{"compound": "dissociation of adsorbed HCl into Cl* and H* on Rh(111) at a Cl precoverage of 7.0 nm⁻²", "system": "simulation cell of 1.01 nm² in the surface plane", "method": "rev-vdW-DF2", "remark": "this method missed its lab check on clean surfaces' barriers; it binds differently on the clean surface; the clean surface's value is doubtful", "coverage-induced shift of the transition-state energy from its clean-surface value, both relative to the gas phase [eV]": 0.50}
{"compound": "the reaction AlCl3* → AlCl2* + Cl* on Al/Ni-terminated NiAl(110) precovered with 7.5 Cl per nm²", "system": "0.94 nm² cell", "method": "optB88-vdW//rev-vdW-DF2", "remark": "the same calculation in rev-vdW-DF2 missed its lab check on clean surfaces' barriers; the barrier may be too high, as the path starts above the reactants' lowest state; the saddle has no imaginary mode on a rigid slab", "coverage-induced shift of the transition-state energy from its clean-surface value, both relative to the gas phase [eV]": 1.68}
{"compound": "CH3CH2OH* dissociation to CH3CHOH* and H* on the Ru(0001) surface with 1.9 preadsorbed EtCp ligands per nm²", "system": "simulation cell of 1.59 nm² in the surface plane", "method": "rev-vdW-DF2", "remark": "this method missed its lab check on clean surfaces' barriers; it binds differently on the clean surface; the clean surface's cell may differ in width", "coverage-induced shift of the transition-state energy from its clean-surface value, both relative to the gas phase [eV]": 0.53}
{"compound": "NH3* + F* → NH2* + HF* on Mo(110) predosed to 10.7 F per nm²", "system": "simulation cell of 1.12 nm² in the surface plane", "method": "RPBE//rev-vdW-DF2", "remark": "the layer has a lower arrangement that the search missed; the layer rearranges into a higher form than its reference, and a lower one may exist", "coverage-induced shift of the transition-state energy from its clean-surface value, both relative to the gas phase [eV]": 0.41}
{"compound": "Si2Cl6* decomposition to SiCl2SiCl3* + Cl* over Ni/Si-terminated NiSi(111) with 2.6 atoms/nm² of predeposited silicon", "system": "simulation cell of 1.16 nm² in the surface plane", "method": "rev-vdW-DF2", "remark": "this method missed its lab check on clean surfaces' barriers; it binds differently on the clean surface", "coverage-induced shift of the transition-state energy from its clean-surface value, both relative to the gas phase [eV]": -0.01}
{"compound": "reaction Cu(acac)2* → Cu(acac)* + acac* on Al-terminated θ-CuAl2(001) precovered with 5.5 C2H5 per nm²", "system": "1.83 nm² cell, acac: acetylacetonate", "method": "r²SCAN+rVV10//rev-vdW-DF2", "remark": "the same calculation in rev-vdW-DF2 missed its lab check on clean surfaces' barriers; the surface itself rearranges; the layer rearranges into a higher form than its reference, and a lower one may exist; getting through the layer probably has a higher barrier; it binds differently on the clean surface; the clean surface's value is doubtful", "coverage-induced shift of the transition-state energy from its clean-surface value, both relative to the gas phase [eV]": 3.48}
{"compound": "Ir(CH2CHCH2)(CO)3* + H* → Ir(CO)3* + CH3CHCH2* on Ir(211) predosed to 5.5 H per nm²", "system": "simulation cell of 1.82 nm² in the surface plane", "method": "r²SCAN+rVV10//rev-vdW-DF2", "remark": "the same calculation in rev-vdW-DF2 missed its lab check on clean surfaces' barriers; only an estimate, as no saddle converged; the clean surface's value is doubtful", "coverage-induced shift of the transition-state energy from its clean-surface value, both relative to the gas phase [eV]": 1.25}
{"compound": "reaction Ti(N(CH3)2)4* → Ti(CH3NCH2)(N(CH3)2)3* + H* on Si-terminated C54-TiSi2(111) precovered with 17.6 Ti per nm²", "system": "simulation cell of 1.82 nm² in the surface plane", "method": "optB88-vdW//rev-vdW-DF2", "remark": "the same calculation in rev-vdW-DF2 missed its lab check on clean surfaces' barriers; the barrier may be too high, as the path starts above the reactants' lowest state; the program warned about an electronic state; the clean surface was searched harder than the layer; it binds differently on the clean surface", "coverage-induced shift of the transition-state energy from its clean-surface value, both relative to the gas phase [eV]": -2.09}
{"compound": "reaction SiCl* + H* → HCl* + Si* on Si-terminated tetragonal MoSi2(112) precovered with 14.5 O per nm²", "system": "simulation cell of 1.24 nm² in the surface plane", "method": "optB88-vdW//rev-vdW-DF2", "remark": "the same calculation in rev-vdW-DF2 missed its lab check on clean surfaces' barriers; the layer has a lower arrangement that the search missed; the barrier may be too high, as the path starts above the reactants' lowest state; the surface itself rearranges; the layer rearranges into a higher form than its reference, and a lower one may exist; may include a further rebuilding of the surface", "coverage-induced shift of the transition-state energy from its clean-surface value, both relative to the gas phase [eV]": 2.71}